First-principles data

## Ti2TaNbC4 (space group Pmm2)
MACE-MPA-0 (machine-learned potential) results
bulk elastic modulus: 307 GPa